Calculated properties

Task: estimate the DFT (r2SCAN) result for SnGeSi$_{4}$N$_{8}$ (space group Pm).
Answer: ΔH$_{mix}$ relative to SnSi$_{2}$N$_{4}$ (Pm) and GeSi$_{2}$N$_{4}$ (Pm) 13.82 meV atom⁻¹